DFT results

Compound & Space group & System & measured & Theory & E_vac − EF [eV] \\
\hline
SiC & R-3m & (11-20) surface, 7.7 Å film & SiC (phase not stated): work function = 3.5 eV (apparent (Richardson) work function, thermionic emission) & DFT (PBE) & 4.8 \\